First-principles data

At the HSE level, Sn_Ga with added F near the a-HfO₂/a-InGaZnO₄ interface (within non-crystalline InGaZnO₄, 1.1 Å from interface no. 1) (remark: one site in one model; this method missed its lab check) shows an isotropic O-17 hyperfine coupling of the atom with the most spin (charge state +1) of -55.5 MHz. At the HSE level, interstitial O near the interface of amorphous Al2O3 on amorphous SiO2 (2.6 Å into the amorphous Al2O3 from interface 1, bonded to 1 Al + 1 Si at charge +1, bonded to 1 Al + 1 Si at charge -2) (remark: one site in one model; the defect moves or rebonds away from this site; this method missed its lab check) shows an isotropic O-17 hyperfine coupling of the atom with the most spin (charge state +1) of -49.1 MHz. At the HSE06+D3(BJ) level, an O vacancy with 2 La in place of 2 Hf beside it near the interface of amorphous HfO2 on monolayer WS2 (1.1 Å into the amorphous HfO2 from interface 1) (remark: one site in one model; this method missed its lab check) shows an isotropic O-17 hyperfine coupling of the atom with the most spin (charge state +1) of -74.9 MHz. At the HSE level, O_i near the o-HfO₂(100)/a-SiO₂ interface (z = 1.2 Å into a-SiO₂ (z = 0 at interface 1), nearest bonded atoms 2 O at q = +2, 1 Hf and 1 Si at q = -2) (remark: one site in one model; this method missed its lab check) shows an isotropic O-17 hyperfine coupling of the atom with the most spin (charge state -1) of -41.9 MHz. At the HSE level, an interfacial N dangling bond backed by three Ga, with F added, in SiO₂ on the polar faces of Al₀.₂₅Ga₀.₇₅N (depth 1.1 Å in the Al₀.₂₅Ga₀.₇₅N, N-polar (0001̄) face against SiO₂, interface 2) (remark: one site in one model; this method missed its lab check) shows an isotropic O-17 hyperfine coupling of the atom with the most spin (charge state +1) of -47.8 MHz. At the HSE level, a Si vacancy with 4 added H near the amorphous SiO₂/amorphous InGaZnO₄ interface (within non-crystalline SiO₂, 1.8 Å from interface no. 1) (remark: one site in one model; this method missed its lab check) shows an isotropic O-17 hyperfine coupling of the atom with the most spin (charge state +1) of -21.0 MHz. At the HSE level, Zn on Al's site near the interface of amorphous Al2O3 on amorphous InGaZnO4 (0.0 Å into the amorphous InGaZnO4 from interface 1, at a site bonded to 5 O) (remark: one site in one model; this method missed its lab check) shows an isotropic O-17 hyperfine coupling of the atom with the most spin (charge state 0) of -37.0 MHz.